Computed values

SrTeO3 (space group P21/c), S substituting for O (site 3 of 3), 1 in 24 / SevenNet-l3i5 (machine-learned potential) / substitution energy 2.31 eV
MgNi6Ga8 (space group R-3) / LDA / density of states within about 0.4 eV of the Fermi level 0.324 states/eV per atom
Y2AsSb, (11-20) film, about 8 Å thick (on the ordered crystal's own axes) / mBEEF (remark: doubtful: the gap is so narrow that the bands may be crossed or inverted) / calculated smallest direct gap 0.446 eV
RhCaSi (space group No. 129) / HISS / density of states within about 0.2 eV of the Fermi level 0.343 states/eV per atom
Zr2BTe (space group P63/mmc), (11-20) surface, 9.0 Å film / r²SCAN / work function 4.05 eV
ZrMg14Ca (space group No. 123), neutral O_i, 32 atoms per supercell / PBEsol / density of states within about 0.4 eV of the Fermi level 0.559 states/eV per atom
HfTiTaPd (space group P4mm), (110) surface, 11.4 Å film / WC / density of states within about 0.2 eV of the Fermi level 1.182 states/eV per atom
CaBaGe (space group No. 62) / r²SCAN / lattice constant a 8.599 Å / lattice constant b 5.093 Å / lattice constant c 9.133 Å